Formula; Case; Theory; Remark; Ir 4f7/2 core-electron binding energy (CEBE) from EF on a scale anchored to one measured line [eV]; ΔBE(Ir 4f7/2) vs. the substrate peak [eV]; Ir 4f7/2 BE shift from the substrate line (initial-state part only) [eV]; Final-state component of the Ir 4f7/2 CLS (referenced to the substrate line) [eV]
bare Ir(111) slab; "surface Ir atom (bonded to 9 Ir, and to P of the adsorbate; 0.1 Å above the adsorbate-free surface's top heavy atom; one of 3 alike) beside reacted PCl3 (split into ClP (on Ir) and 2 × Cl (on Ir)), coverage 0.98 per nm²"; r²SCAN ΔSCF on r²SCAN+rVV10 geometries; "its lab check passed, but had no case like this; other products may be lower"; 60.54; -0.27; -0.38; 0.11